r2SCAN meta-GGA gives orthorhombic Mo3Si5B (Cmcm) a mass density of 6.46 g/cm^3, an E_coh of 5.57 eV per atom and a density of states at the Fermi level of 0.18 per eV per atom.

r2SCAN meta-GGA predicts that tetragonal PtTa (P4/nmm) has a mass density of 18.69 g/cm^3, an E_hull (compound itself excluded from the hull) of 9 meV/atom, an E_coh of 7.50 eV per atom and a density of states at the Fermi level of 0.42 per eV per atom.

r2SCAN meta-GGA predicts that tetragonal SnMg3Li2P4 (I-42m) (non-spin-polarized) has a mass density of 2.60 g/cm^3 and an E_coh of 3.19 eV per atom.

r2SCAN meta-GGA gives rhombohedral ThAl2CaO6 (R32) a mass density of 6.72 g/cm^3, an E_hull (compound itself excluded from the hull) of 33 meV/atom and an E_coh of 6.77 eV per atom.